NaCdAlF6 in Pnma by DFT-r2SCAN => specific heat at constant volume at 298 K 0.670 kJ/(kg K)
K2Mg(CO3)2 in R-3m by DFT-r2SCAN => specific heat at constant volume at 298 K 0.820 kJ/(kg K)
RhYF6 in R-3 by DFT-r2SCAN => specific heat at constant volume at 298 K 0.543 kJ/(kg K)
Bi2(SO4)3 in C2/c by DFT-r2SCAN => specific heat at constant volume at 298 K 0.396 kJ/(kg K)
MnOF in Imma by r2SCAN+U => specific heat at constant volume at 298 K 0.652 kJ/(kg K)
ordered Mg0.25Cd0.75Te in P-43m by r2SCAN+rVV10 => specific heat at constant volume at 298 K 0.221 kJ/(kg K)
BaRhSbO6 in P312 by DFT-r2SCAN => specific heat at constant volume at 298 K 0.374 kJ/(kg K)
HoSF in P4/nmm by DFT-r2SCAN => specific heat at constant volume at 298 K 0.311 kJ/(kg K)
ZnTe in F-43m by r2SCAN+rVV10 => specific heat at constant volume at 298 K 0.249 kJ/(kg K)
AuLiI4 in P21/c by r2SCAN+rVV10 => specific heat at constant volume at 298 K 0.204 kJ/(kg K)
RbK(BH4)2 in R-3m by DFT-r2SCAN => specific heat at constant volume at 298 K 0.936 kJ/(kg K)
RuYO3 in Pnma by DFT-r2SCAN => specific heat at constant volume at 298 K 0.406 kJ/(kg K)
Ti2Pr2O5S2 in I4/mmm by DFT-r2SCAN => specific heat at constant volume at 298 K 0.432 kJ/(kg K)
Cu4SiP8 in I41/a by DFT-r2SCAN => specific heat at constant volume at 298 K 0.521 kJ/(kg K)
Au3NbTe4 in P-43m by r2SCAN+rVV10 => specific heat at constant volume at 298 K 0.162 kJ/(kg K)
Cr3RbS5 in C2/m by DFT-r2SCAN => specific heat at constant volume at 298 K 0.498 kJ/(kg K)
Ca2CdAs2 in Cmc21 by r2SCAN+rVV10 => specific heat at constant volume at 298 K 0.348 kJ/(kg K)
SnNa8Sb4 in Fd-3m by r2SCAN+rVV10 => specific heat at constant volume at 298 K 0.398 kJ/(kg K)
ScPS4 in P-1 by r2SCAN+rVV10 => specific heat at constant volume at 298 K 0.620 kJ/(kg K)
smithsonite (ZnCO3) by DFT-r2SCAN => specific heat at constant volume at 298 K 0.619 kJ/(kg K)
Mg2Al3CrS8 in R-3m by DFT-r2SCAN => specific heat at constant volume at 298 K 0.687 kJ/(kg K)
SeO2 in P212121 by r2SCAN+rVV10 => specific heat at constant volume at 298 K 0.512 kJ/(kg K)
BiSbS3 in Pnma by r2SCAN+rVV10 => specific heat at constant volume at 298 K 0.275 kJ/(kg K)
Ba3Al10GeO20 in C2/m by DFT-r2SCAN => specific heat at constant volume at 298 K 0.539 kJ/(kg K)